Calculated properties

HSE predicts that C on O's site near the interface of amorphous HfO2 on amorphous InGaZnO4 (6.7 Å into the amorphous InGaZnO4 from interface 1) (remark: one site in one model; one charge is only metastable; a nearby site is lower; a lower state of another sort isn't counted; includes a wider rearrangement of the stack; this method missed its lab check) has a defect level (+4/+3) above EV of a-InGaZnO4 of 3.68 eV.

r²SCAN predicts that O vacancy in the vicinity of the a-InGaZnO4/a-SiO2 interface (model no. 2) (3.2 Å into the a-InGaZnO4 from interface 1) (remark: one site in one model; one charge is only metastable; the defect moves or rebonds away from this site; an unsure charge correction; a lower structure may be missing; the same calculation in HSE06 missed its lab check) has a defect level (+2/+1) above EV of a-InGaZnO4 of 3.34 eV.

TASK predicts that defect complex of C_O and H near the interface of amorphous Al2O3 on amorphous InGaZnO4 (0.1 Å into the a-InGaZnO4 from interface 2) (remark: one site in one model; a metastable level in HSE06; the glass itself may hold the carrier; its depth differs with its charge; the same calculation in HSE06 missed its lab check) has a defect level (0/-1) above EV of a-InGaZnO4 of 1.74 eV.